We ran AM05 on hexagonal ordered RbAgSe₀.₅Te₀.₅ in P6̄m2, hexagonal (remark: without LO-TO splitting) and found that its highest optical phonon frequency at Γ is 165 cm⁻¹.
We ran HSE06 on orthorhombic Sr₂ZrO₄ in Pbam, orthorhombic and found that its calculated bandgap is 5.11 eV.
We ran mTASK on trigonal Ga₂AlN₂P in P3m1, trigonal and found that its density of states N(E) averaged over approximately EF ± 0.2 eV is 0.041 states/eV per atom.
When tetragonal BaMgAu₂Sn in I4̄m2, tetragonal is calculated with HISS (remark: without LO-TO splitting), the highest optical phonon frequency at Γ is 197 cm⁻¹.
We ran r²SCAN on monoclinic YScO₄ in Cm, monoclinic (+1% (010) biaxial strain) and found that its static relative permittivity is 13.1.
When trigonal V₂Ni in P3̄m1, trigonal is calculated with HSE06, the density of states N(E) averaged over approximately EF ± 0.2 eV is 0.677 states/eV per atom, the G_VRH is 50.35 GPa, the E_Hill is 140.0 GPa, the second-order elastic constant C11 is 300.5 GPa, the second-order elastic constant C12 is 197.2 GPa and the second-order elastic constant C13 is 147.3 GPa.
We ran BEEF-vdW on triclinic AsSe₃S₂F in P1, triclinic (remark: doubtful: it relaxed to a cell whose proportions differ from the given one's by over 8%) and found that its average volume per atom is 30.1 Å^3/atom.
When tetragonal Y₃NiAg₂ in P4/mmm, tetragonal is calculated with WC, the density of states N(E) averaged over approximately EF ± 0.2 eV is 0.735 states/eV per atom.